Simulation summary

r2SCAN run on Co₃InC (Pm3̄m) finished: ρ = 9.00 g/cc, E_compound − E_competing phases = 98 meV/atom, cohesive energy = 4.74 eV atom⁻¹, electronic density of states at the Fermi level N(EF) = 0.36 per eV per atom
r2SCAN+rVV10 run on HgInAsSe (P4̄m2) finished: mean atomic volume = 29 Å³ per atom
r2SCAN run on Zr₃Ni₃Sb₄ (I4̄3d), spin-unpolarized finished: formation energy per atom = -0.7 eV atom⁻¹
r2SCAN+D4 run on tetracyanoethylene (C₆N₄) (P2₁/c) finished: lattice energy (E_latt) = 86.6 kJ mol⁻¹
r2SCAN run on In4AsP3 (Amm2) finished: electronic contribution to the dielectric constant from r2SCAN = 10.26
r2SCAN run on Ca₂Pt₁₂Si₇ (P3̄) finished: theoretical energy band gap = 0.0 eV
HSE06 run on AgCu₂SbTe₄ (I4̄) finished: theoretical energy band gap = 0.0 eV
r2SCAN+DMFT at 600 K run on BiNi₂ScO₆ (R3) finished: smaller of the magnetic-ion shares of the valence and conduction band edge states in DMFT, taken as 0 when no gap exists or a wide band sets it = 4 %
r2SCAN run on SrLaTe2 (R-3m) finished: mean atomic volume = 36 Å³ per atom
r2SCAN run on YMn₈Fe₄ (Cm) finished: shear modulus G = 65 GPa, Young's modulus of elasticity = 154 GPa
G₀W₀@r2SCAN run on Ag₂CdSiSeS₃ (Cm) finished: lowest direct r2SCAN+G0W0 bandgap = 2.12 eV, difference between the direct and fundamental band gaps (G0W0 from r2SCAN) = 0.13 eV
r2SCAN run on Ni₄AlGe₃ (R3), (112̄0)-oriented surface, spin-unpolarized finished: surface energy per unit area = 1.0 J/m2
r2SCAN run on Ru₃PdGa₄ (P4/mmm), (104)-oriented surface finished: surface energy per unit area = 1.7 J/m2
diffusion Monte Carlo on cohesion (with LDA's fixed nodes) run on Mg₇SiN₆ (Ibam) finished: cohesive energy E_coh from diffusion quantum Monte Carlo = 4.16 eV atom⁻¹
r2SCAN+rVV10 run on SrH₄P₂O₆ (P1̄), (11̄1)-oriented surface finished: surface energy per unit area = 0.4 J/m2
r2SCAN run on Sr4RuNbO8 (Cmmm), (010) surface finished: surface energy per unit area = 0.8 J/m2
r2SCAN run on ε-tricobalt nitride, (0001)-oriented surface finished: surface energy per unit area = 1.8 J/m2
derived from the RPA on formation and cohesion (on r2SCAN's orbitals) run on CaAsP₂ (P1̄) finished: negative of the RPA specific enthalpy of formation = 1.421 kJ/g
r2SCAN run on YPt₂Si (Pnma) finished: K0 = 157 GPa
r2SCAN+U run on TiV₃O₉ (C2/m) finished: theoretical energy band gap = 0.4 eV
PBEsol+DMFT at 600 K with a fixed double counting, paramagnetic run on MnPt3Cu4 (Immm), double counting: fixed, bands: pbesol, kelvin: 600 finished: paramagnetic DMFT band gap = 0.0 eV, largest screened local moment along one axis from paramagnetic DMFT = 3.92 μB, largest instantaneous local magnetic moment along one axis from DMFT = 4.03 μB
r2SCAN run on PtIn₆Ga₂O₈ (Fm3̄m) finished: K0 = 144 GPa
r2SCAN run on NaTl₃F₆ (Fm3̄m) finished: formation energy per atom = -2.2 eV atom⁻¹
r2SCAN, at 300 K with vibrations run on La₂NiSnO₆ (P2₁/c) finished: equilibrium volume at 300 K (r2SCAN + phonons) = 13.04 Å³ per atom